Calculated properties

formula & symmetry & case & functional & remark & result \\
\hline
the reaction CH2CHCH* → CH2CH* + CH* on N/Ti-terminated TiN(100) & - & - & optB88-vdW//rev-vdW-DF2 & not checked against measurements & reaction energy with each species adsorbed separately 1.20 eV \\
dimerized Si(100) (2×1) with a monolayer of H, one on each dimer atom & - & O atom (in C5HCuF6O2; bonded to C and Cu; one of 2 alike) of the adsorbed product of the step Si-H* + Cu(hfac)2 → Si-Cu(hfac)* + Hhfac, coverage 0.85 per nm² & HSE06 ΔSCF on r²SCAN+rVV10 geometries & not checked against measurements; the product may have lower forms; less sure, as electrons probably drifted into a level that the hole pulls down & O 1s BE shift from O with 2 bonded H neighbors in H$_{2}$O vapor -3.73 eV \\
single Cl atom adsorbed on the S side of free-standing 2H Janus WSSe monolayer & - & - & HSE06 hybrid DFT & not checked against measurements & binding energy of the free neutral atom to the sheet (positive if bound) 0.54 eV \\
the reaction Rh(MeCp)(chd)* → Rh(cyclo[C(CH2)CHCHCHCH])(chd)* + H* on Rh(100) & - & chd: 1,3-cyclohexadiene & optB88-vdW//rev-vdW-DF2 & the same calculation in rev-vdW-DF2 missed its lab check; an adsorbed state has a lower form, perhaps behind a barrier & reaction barrier measured from the adsorbed reactant 0.42 eV \\
α-quartz GeO$_{2}$ & P3$_{1}$21 & N$_\text{O}$-Al$_\text{Ge}$ pair, charge 0, spin 1, about C1 symmetry, nucleus: Al with 3 O at 1.70 to 1.71 Å and 1 N at 1.97 Å, part of the defect, 1.97 Å from the atom with the most spin & r²SCAN on HSE06 geometries & - & ²⁷Al nuclear quadrupole coupling constant (NQCC) 16.5 MHz; spin-up minus spin-down electron count in the atom's Voronoi cell -0.007 electrons \\
gaseous ZnCl2(NH3) & - & name: amminedichlorozinc & binary-encounter-Bethe (BEB) theory on Hartree-Fock orbitals with an ωB97M-V threshold & not checked against measurements & total ionization cross section at an incident electron energy of 12 eV 0.385 Å² \\
alpha-GaN & - & N$_\text{i}$-P$_\text{N}$ pair, charge 0, spin 1/2, about Cs symmetry, nucleus: Ga with 3 N at 1.92 to 1.93 Å and 1 P at 2.17 Å, 2.17 Å from the atom with the most spin & DD-PBE0 on HSE06 geometries & - & ⁶⁹Ga nuclear quadrupole coupling eQV_zz/h 9.83 MHz; spin-up minus spin-down electron count in the atom's Voronoi cell -0.001 electrons \\
AlSb (F-43m) with 6.25% of the Al atoms replaced by Cd (1.1×10²¹ cm⁻³) & - & periodic array of neutral dopants, at the undoped r2SCAN+rVV10 lattice, no spin-orbit coupling & TASK on r²SCAN geometries & the same calculation in HSE06 missed its lab check & plasma effective mass of holes (undoped host, rigid bands, same carrier density) 0.435 m0; rigid-band unscreened plasma energy of the pristine host at equal hole density 1.84 eV \\
CdTe & F$\bar{4}$3m & in shear on (001) along [110], other stresses relaxed & HSE06 on r²SCAN geometries & the same calculation in r2SCAN missed its lab check & ideal shear strength (estimated at the r2SCAN peak strain) 4.83 GPa \\
zinc-blende GaP & F-43m & N on P's site next to a vacancy of P, charge +3, atom: P with 4 Ga at 2.34 to 2.41 Å, 3.8 Å from the defect & r²SCAN ΔSCF & such values missed their lab check, which had only other elements; one k-point can split like atoms by about 0.3 eV & P 2p core-electron binding energy shift (ΔCEBE) relative to the pristine lattice 0.96 eV; initial-state component of the phosphorus 2p XPS chemical shift, referenced to the defect-free host 1.00 eV; final-state contribution to the P 2p core-level shift relative to the perfect crystal -0.04 eV \\
bare (111) surface of cubic bixbyite In$_{2}$O$_{3}$ & - & C atom (bonded to 3 H and C) of intact adsorbed EtOH, coverage 0.56 per nm² & HSE06 ΔSCF on r²SCAN+rVV10 geometries & not checked against measurements & C 1s CLS vs. C bonded to 3 H and C in gas-phase ethanol -0.17 eV \\
ZnGaInO$_{4}$ & P2/m & Sn$_\text{Ga}$-Li$_\text{Zn}$ pair, Ga and Zn ordered in rows, charge +1, spin 1/2, about C1 symmetry, nucleus: Sn with 5 O at 1.96 to 2.08 Å, part of the defect, 4.14 Å from the atom with the most spin & r²SCAN on HSE06 geometries & - & spin-up minus spin-down electron count in the atom's Voronoi cell 0.000 electrons \\
rutile TiO$_{2}$ with 4 Ti replaced by P, plus 1 Ti vacancy, per 16 formula units & - & lowest arrangement found, stress-free, space group P1, the ideal rutile cell's axes a ≤ b & PBEsol on r²SCAN+rVV10 geometries & not checked against measurements; the rutile cell can't hold a distortion that may lower it & average Born effective charge of O along the a axis -2.28 e; average Born dynamical charge of O along b -2.31 e; mean cc component of the Born effective charge tensor of O -2.73 e \\
rutile-phase TiO$_{2}$ containing 2 In and 1 Mo in place of Ti atoms per 16 formula units & - & lowest arrangement found, stress-free, space group P1, the ideal rutile cell's axes a ≤ b, single domain at 0 K and fixed strain & DFT-LDA & the same calculation in r2SCAN+rVV10 missed its lab check; the rutile cell can't hold a distortion that may lower it; undoped rutile TiO2 comes out much too soft & min. principal dielectric constant (static) 67.5; middle principal value of the diagonalised static permittivity tensor 110; largest eigenvalue of the static dielectric tensor 196 \\
polar orthorhombic (Pca21) ZrO$_{2}$ with Er on 6.25% of the cation sites and compensating vacancies on 1.56% of the O sites & - & clamped to the polar phase's (111) plane at 0% biaxial strain, in its own lowest orientation, one quasi-random Zr30Er2O63 cell & HSE06 on r²SCAN+rVV10 geometries & not checked against measurements & energy relative to the polar orthorhombic Pca2_1 film 0.0 meV per formula unit \\
amorphous Ga-Zn mixed oxide with a molar Ga-to-Zn ratio of 2:1 & - & O atom (bonded to 2 Ga and 1 Zn; 2.90 Å from the defect) at an O vacancy holding two H (charge +2; as one H on metal and a hydroxyl; the missing O was bonded to 2 Ga and 1 Zn; nearest metals Ga at 1.7 Å, Zn at 2.0 Å, Ga at 2.5 Å, Zn at 2.9 Å and Ga at 3.1 Å) & LAK on r²SCAN geometries & such values missed their lab check; a learned potential made the glass; includes a lasting rearrangement of the glass & nuclear quadrupole coupling constant C_Q of ¹⁷O 5.46 MHz \\
Q³ α-cristobalite SiO$_{2}$(101) surface (4.9 SiOH nm⁻²) & - & band of the torsion of OH bonded to Hf (one mode per cell) at the reacting site after the step O-HfCl(OH)2* + H2O → O-Hf(OH)3* + HCl (earlier: HfCl4 binds at O-H and loses Cl as HCl, then H2O replaces the grafted group's Cl with OH, releasing HCl (twice)), 1.6 nm² cell & DFT (PBEsol) & not checked against measurements; the product may have lower forms; less sure, as it couples to atoms that were held; rough, from few k-points & sum of the two in-plane components of the infrared intensity per cell 30 km/mol \\
reaction Mo(CH2CHCH2)Cp(CO)2* → Mo(cyclo[CCHCHCHCH])(CH2CHCH2)(CO)2* + H* on Mo(321) & - & - & optB88-vdW//rev-vdW-DF2 & the same calculation in rev-vdW-DF2 missed its lab check & apparent activation barrier, referenced to the gas-phase reactant -4.16 eV \\
F-43m GaSb containing 5.5×10²⁰ cm⁻³ of C_Sb defects (3.12% of Sb sites) & - & periodic array of neutral dopants, at the undoped r2SCAN+rVV10 lattice, no spin-orbit coupling & TASK on r²SCAN geometries & the same calculation in HSE06 missed its lab check & rigid-band blue shift of the absorption edge of the undoped host at the same hole density 0.504 eV; plasma effective mass of holes (undoped host, rigid bands, same carrier density) 0.306 m0; rigid-band unscreened plasma energy of the pristine host at equal hole density 1.57 eV \\
reaction [Cd(C$_{6}$H$_{5}$O$_{2}$)(H$_{2}$O)$_{4}$]⁺ ⇌ [Cd(C$_{6}$H$_{4}$O$_{2}$)(H$_{2}$O)$_{3}$] + H$_{2}$O + H⁺ in aqueous solution & - & ligand, in any protonation state: catecholate & r²SCAN-D4/SMD//B3LYP-D4 with no outer waters and a literature proton hydration energy & the same calculation in ωB97M-V/SMD missed its lab check; the method's mean absolute error on like measurements is 4.0 log units & acid dissociation exponent at 25 °C 8.0 \\
near-interfacial V_O defect containing 2 added H atoms, a-ZrO$_{2}$ on a-SiO$_{2}$ & - & 0.3 Å into the amorphous ZrO2 from interface 1 & TASK & one site in one model; shallow levels aren't counted; the passivant doesn't stay bonded at the defect; a nearby site is lower; a lower state of another sort isn't counted & stable charge state at the a-ZrO$_{2}$ VBM 4 e; equilibrium defect charge in the n-type limit, E$_{F}$ = E$_{C}$ of amorphous ZrO$_{2}$ -2 e \\
short-circuited Ru(0001)/HfO$_{2}$(111)/Ru(0001) capacitor with a polar Pca2_1 film & - & 6 cation planes thick, hcp Ru strained to fit the film, abrupt single-domain model, polarization counted from cubic fluorite, with 1/2 O removed for each outermost cation at its top interface, polarized away from the top interface & PBEsol with a finer k-mesh on r²SCAN+rVV10 geometries & the same calculation in HSE06 missed its lab check & electron barrier Φ$_{e}$ at the interface with negative bound polarization charge 1.65 eV; electron Schottky barrier height with polarization pointing toward the interface 2.01 eV; hole Schottky barrier height with polarization pointing away from the interface 2.71 eV; p-type Schottky barrier with polarisation pointing towards the interface 2.36 eV \\
elementary step MoO(NH$_{2}$)Cl$_{3}$* + H* → MoO(NH$_{2}$)Cl$_{2}$* + HCl* on β-Mo$_{2}$N(001) with mixed Mo/N termination & - & - & RPBE//rev-vdW-DF2 & a much lower path may exist; the path's real top is probably higher; only an estimate, as no saddle converged & activation energy relative to the separately adsorbed reactants 4.82 eV \\
bilayer of SnSSe (Se-Sn-S from the bottom) on SnSSe (S-Sn-Se from the bottom) sliding from AbC AcB to AbC BaC stacking & - & sites lettered from the bottom, anions in capitals & rev-vdW-DF2 & not checked against measurements & in-plane lattice constant held at the single-layer value 3.758 Å; change in the vacuum-to-vacuum electric potential difference, top minus bottom -26.4 mV; switchable out-of-plane polarization P_2D (half the absolute change in dipole per area) 0.117 pC/m; second-order 2D elastic constant C$_{11}$ of a single sheet 66.6 N/m; second-order 2D elastic constant C$_{12}$ of a single sheet 16.1 N/m \\
an extra Rh atom in densified amorphous SiO2 & - & Fermi level at mid-gap & r²SCAN+rVV10 on r²SCAN geometries & not checked against measurements; the glass is a bond-switching model & most stable charge state 1 e \\
H/InN(0001), with the reaction site excluded from the H coverage & - & reaction GaCH3(g) + NH2* → NH(GaH(CH3))* (insertion in a surface bond) at a surface In atom, H on three top atoms in four, a neighbouring In bears H, 1.30 nm² cell & r²SCAN+rVV10 & the surface rearranged as it relaxed & difference in zero-point energy between the transition state and the separated reactants -0.10 eV; change in the product's energy relative to the separated reactants on including ZPE -0.05 eV \\
Hf$_{0.5}$Zr$_{0.5}$O$_{2}$ on SiO$_{2}$/Si(001) & - & Hf atom (bonded to 5 O at 1.98 to 2.48 Å; 1.9 Å from the defect's centre; 0.8 Å into the amorphous SiO2 from the SiO2/Hf0.5Zr0.5O2 interface nearest the channel's lower face) at an O vacancy (charge 0; 0.1 Å into the amorphous SiO2 from the SiO2/Hf0.5Zr0.5O2 interface nearest the channel's lower face) in a stack & r²SCAN ΔSCF on HSE06 geometries & atoms' shifts narrowly missed their lab check; one small model of the interface; a final state kept from drawing electrons into an empty level; the frozen core made Hf's shifts 21% too large in test molecules; includes this model's interface dipole & Hf 4f chemical shift from the average binding energy in the bulk-like region of the amorphous Hf$_{0.5}$Zr$_{0.5}$O$_{2}$ in the absence of the defect -0.57 eV \\
tetragonal TiSrO$_{3}$ & I4/mcm & Pt$_\text{Ti}$, charge +1, spin 1/2, about C1 symmetry & r²SCAN on HSE06 geometries & some of the distortion may be the host's own & net spin magnetization summed over all O sites 0.61 electrons; net spin magnetization summed over all Pt sites 0.40 electrons; net spin magnetization summed over all Sr sites 0.01 electrons; net spin magnetization summed over all Ti sites -0.01 electrons \\
amorphous Ga-Zn mixed oxide with a molar Ga-to-Zn ratio of 1:1 & - & Zn atom (bonded to 4 O; 3.33 Å from the defect) at an O vacancy (charge +2; the missing O was bonded to 1 Ga and 2 Zn; nearest metals Zn at 1.9 Å, Ga at 2.4 Å, Zn at 2.4 Å, Ga at 2.7 Å and Zn at 2.8 Å) & LAK on r²SCAN geometries & such values missed their lab check; a learned potential made the glass & C_Q(⁶⁷Zn) 18.1 MHz \\
amorphous In-Zn oxide (In:Zn = 1:2) & - & O atom (bonded to 1 In and 3 Zn; 3.02 Å from the defect) at interstitial H (charge -1; as H on metal; nearest metals Zn at 1.6 Å, Zn at 1.7 Å, Zn at 3.2 Å, Zn at 3.2 Å and Zn at 3.2 Å) & HSE06 on r²SCAN geometries & such values missed their lab check; a learned potential made the glass; usually not the lowest form at this charge & nuclear quadrupole coupling constant C_Q of ¹⁷O -2.26 MHz \\
β-Ga2O3 & C2/m & Al on Ga's site next to Ca on Ga's site, charge 0, spin 1/2, on the Ga site with 6 O at a mean 2.00 Å and the Ga site with 6 O at a mean 2.00 Å, about C1 symmetry & HSE06 hybrid DFT & - & net spin magnetization summed over all Al sites -0.01 electrons; net spin magnetization summed over all Ca sites 0.00 electrons; net spin magnetization summed over all Ga sites -0.01 electrons; net spin magnetization summed over all O sites 1.02 electrons \\
F-43m AlSb containing 5.4×10²⁰ cm⁻³ of Se_Sb defects (3.12% of Sb sites) & - & periodic array of neutral dopants, at the undoped r2SCAN+rVV10 lattice, no spin-orbit coupling & HSE06 on r²SCAN geometries & not checked against measurements; its carriers are neither clearly free nor bound & doping-induced valence band edge shift (aligned at the host cores) -0.056 eV; VBM spectral weight 97 %; Se share of the VB edge 0.8 % \\